Calculated properties

r2SCAN gives BaSrAg (I4mm, no. 107) a m(Sr) of 0.04 Bohr magnetons.
r2SCAN+rVV10 predicts that Tl3Mn2ZrSe6 (C2/m) has a m(Mn) of 4.26 Bohr magnetons and a m(Zr) of 0.07 Bohr magnetons.
r2SCAN predicts that VCr$_{3}$Pt$_{12}$ (P4/mmm, no. 123) has a m(V) of 1.42 Bohr magnetons.
r2SCAN predicts that BaNpF$_{6}$ (Fm$\bar{3}$m, no. 225) has a m(Np) of 2.58 Bohr magnetons.
r2SCAN+U+rVV10 gives V(NH$_{3}$)$_{3}$F$_{3}$ (P2$_{1}$/c, no. 14) a m(V) of 1.49 Bohr magnetons.
r2SCAN gives CoRh2Pt8 (C2/m) a m(Co) of 2.33 Bohr magnetons and a m(Rh) of 0.82 Bohr magnetons.
r2SCAN predicts that Ni2Pd4Zn (C2/m) has a m(Ni) of 0.94 Bohr magnetons.
r2SCAN+U predicts that YbMnF6 (P-1) has a m(Yb) of -0.92 Bohr magnetons and a m(Mn) of 3.29 Bohr magnetons.
r2SCAN+U+rVV10 gives NiUCl$_{6}$ (C2/m, no. 12) a m(Ni) of 1.68 Bohr magnetons and a m(U) of -1.85 Bohr magnetons.
r2SCAN gives Mn$_{5}$Si (Amm2, no. 38) a m(Si) of -0.05 Bohr magnetons.
r2SCAN+rVV10 gives C$_{40}$H$_{24}$F$_{4}$N$_{2}$O$_{8}$Ru$_{2}$ (P$\bar{1}$, no. 2) a m(Ru) of 0.79 Bohr magnetons.
r2SCAN gives Li2MnInS4 (P2/m) a m(Mn) of 3.87 Bohr magnetons.
r2SCAN+U predicts that PaPuV$_{2}$O$_{8}$ (P1, no. 1) has a m(Pa) of 0.07 Bohr magnetons and a m(Pu) of 3.64 Bohr magnetons.
r2SCAN+U predicts that Sr$_{6}$FeRu$_{2}$O$_{12}$ (C2/m, no. 12) has a m(Fe) of 3.91 Bohr magnetons and a m(Ru) of 1.38 Bohr magnetons.
r2SCAN gives FrK2PtO2 (Pnnm) a m(Pt) of 0.40 Bohr magnetons and a m(O) of 0.21 Bohr magnetons.
r2SCAN+rVV10 gives Tl$_{4}$AgPu$_{3}$S$_{8}$ (R$\bar{3}$m, no. 166) a m(Ag) of -0.06 Bohr magnetons and a m(Pu) of 4.32 Bohr magnetons.